First-principles data

| Compound | Case | Theory | Remark | O 1s binding energy shift in the initial-state approximation, relative to the O mean in the pristine film [eV] | Initial-state O 1s core-level binding energy shift relative to the same atom in the defect-free structure [eV] |
|---|---|---|---|---|---|
| amorphous InGaZnO4 | O atom (bonded to 1 In and 2 Ga; 2.63 Å from the defect) at interstitial H (charge -1; as H on metal; nearest metals Zn at 1.6 Å, Zn at 1.8 Å, Ga at 2.6 Å, Zn at 2.7 Å and In at 3.2 Å) | r2SCAN | not checked against measurements; a learned potential made the glass; usually not the lowest form at this charge; without the cell's charged background, about 0.2 eV higher per unit of positive charge; with the core hole its sign may differ | 0.32 | -0.15 |